Q: What does HSE06 give for Li2ZrP2 (space group P-3m1)?
A: The elastic constant C44 is 54.47 GPa, the Poisson's ratio (Hill average) is 0.194, the longitudinal speed of sound in a polycrystal is 6.612 km/s, the transverse speed of sound in a polycrystal is 4.074 km/s and the elastic Debye temperature is 521.8 K.

Q: What does MACE-MPA-0 (machine-learned potential) give for trigonal Cs<sub>2</sub>RbBr<sub>3</sub> (space group P-3m1)?
A: The elastic constant C44 is 7.33 GPa, the Poisson's ratio (Hill average) is 0.299, the longitudinal speed of sound in a polycrystal is 2.283 km/s, the transverse speed of sound in a polycrystal is 1.223 km/s and the elastic Debye temperature is 112.5 K.

Q: What does PET-MAD-S 1.6 (machine-learned potential) give for rhombohedral ScInN<sub>2</sub> (space group R-3m)?
A: The elastic constant C44 is 89.94 GPa, the Poisson's ratio (Hill average) is 0.253, the longitudinal speed of sound in a polycrystal is 7.267 km/s, the transverse speed of sound in a polycrystal is 4.177 km/s and the elastic Debye temperature is 604.9 K.

Task: estimate the PET-OMat-S (machine-learned potential) result for hexagonal Ca<sub>3</sub>ZnAl<sub>3</sub>Ge<sub>2</sub> (space group P-62m).
Answer: elastic constant C44 49.95 GPa, Poisson's ratio (Hill average) 0.202, longitudinal speed of sound in a polycrystal 5.493 km/s, transverse speed of sound in a polycrystal 3.356 km/s and elastic Debye temperature 399.0 K

Task: estimate the PET-OMAD-S (machine-learned potential) result for trigonal MgHg<sub>7</sub>SSe<sub>7</sub> (space group P3m1).
Answer: elastic constant C44 10.74 GPa, Poisson's ratio (Hill average) 0.384, longitudinal speed of sound in a polycrystal 2.987 km/s, transverse speed of sound in a polycrystal 1.298 km/s and elastic Debye temperature 143.7 K

Q: What does PET-OMat-S (machine-learned potential) give for GaAlNP (space group P-4m2)?
A: The elastic constant C44 is 78.53 GPa, the Poisson's ratio (Hill average) is 0.253, the Vickers hardness (empirical estimate) is 9.936 GPa, the longitudinal speed of sound in a polycrystal is 7.236 km/s, the transverse speed of sound in a polycrystal is 4.162 km/s and the elastic Debye temperature is 552.1 K.

Task: estimate the PET-OMat-S (machine-learned potential) result for trigonal YCu<sub>2</sub>As<sub>2</sub> (space group P-3m1).
Answer: elastic constant C44 23.45 GPa, Poisson's ratio (Hill average) 0.341, longitudinal speed of sound in a polycrystal 4.503 km/s, transverse speed of sound in a polycrystal 2.213 km/s and elastic Debye temperature 278.2 K

Q: What does PBEsol give for tetragonal MnCo<sub>5</sub>As (space group P4/mmm) (remark: doubtful)?
A: The elastic constant C44 is 154.3 GPa, the Poisson's ratio (Hill average) is 0.279, the longitudinal speed of sound in a polycrystal is 6.377 km/s, the transverse speed of sound in a polycrystal is 3.528 km/s and the elastic Debye temperature is 522.9 K.

Task: estimate the SevenNet-0 (machine-learned potential) result for hexagonal Mg<sub>3</sub>AgGa<sub>2</sub>Al<sub>3</sub> (space group P-62m).
Answer: elastic constant C44 9.77 GPa, Poisson's ratio (Hill average) 0.410, longitudinal speed of sound in a polycrystal 4.404 km/s, transverse speed of sound in a polycrystal 1.717 km/s and elastic Debye temperature 217.7 K

Task: estimate the PBEsol result for rhombohedral Ga<sub>7</sub>N<sub>2</sub>P<sub>4</sub>As (space group R3m).
Answer: elastic constant C44 46.40 GPa, Poisson's ratio (Hill average) 0.277, Vickers hardness (empirical estimate) 7.372 GPa, longitudinal speed of sound in a polycrystal 5.773 km/s, transverse speed of sound in a polycrystal 3.208 km/s and elastic Debye temperature 406.8 K

Task: estimate the PBEsol result for tetragonal LiCo<sub>2</sub>GaO<sub>4</sub> (space group I-42m) (remark: not the ground state).
Answer: elastic constant C44 58.98 GPa, largest spin moment on one atom 2.397 μB and Poisson's ratio (Hill average) 0.371

Q: What does PET-OMAD-S (machine-learned potential) give for tetragonal BeZnPb<sub>2</sub>As<sub>4</sub> (space group I-42m)?
A: The elastic constant C44 is 33.95 GPa, the Poisson's ratio (Hill average) is 0.306, the longitudinal speed of sound in a polycrystal is 3.660 km/s, the transverse speed of sound in a polycrystal is 1.935 km/s and the elastic Debye temperature is 221.2 K.

Task: estimate the PET-MAD-S 1.6 (machine-learned potential) result for rhombohedral TlLaTe<sub>2</sub> (space group R3m).
Answer: elastic constant C44 9.75 GPa, Poisson's ratio (Hill average) 0.305, longitudinal speed of sound in a polycrystal 2.545 km/s, transverse speed of sound in a polycrystal 1.347 km/s and elastic Debye temperature 132.1 K

Q: What does rVV10 give for rhombohedral Sn<sub>2</sub>GeSe<sub>6</sub> (space group R-3)?
A: The elastic constant C44 is 7.30 GPa and the Poisson's ratio (Hill average) is 0.314.

Q: What does PBEsol give for rhombohedral GaBiTe<sub>2</sub> (space group R-3m)?
A: The elastic constant C44 is 48.43 GPa, the Poisson's ratio (Hill average) is 0.202, the longitudinal speed of sound in a polycrystal is 3.251 km/s, the transverse speed of sound in a polycrystal is 1.986 km/s and the elastic Debye temperature is 211.1 K.

Q: What does PET-OMat-S (machine-learned potential) give for AgPd5Al4 (space group P4/mmm)?
A: The elastic constant C44 is 69.12 GPa, the Poisson's ratio (Hill average) is 0.358, the longitudinal speed of sound in a polycrystal is 4.827 km/s, the transverse speed of sound in a polycrystal is 2.269 km/s and the elastic Debye temperature is 308.7 K.